Calculations on hafnium zirconium titanium oxide (Hf<sub>2</sub>ZrTiO<sub>8</sub>) (C222, #21) with DFT (PBEsol) yield an excess enthalpy over a mechanical mixture of I-4m2 HfTiO<sub>4</sub> and I-4m2 HfZrO<sub>4</sub> of 4.342 meV per atom.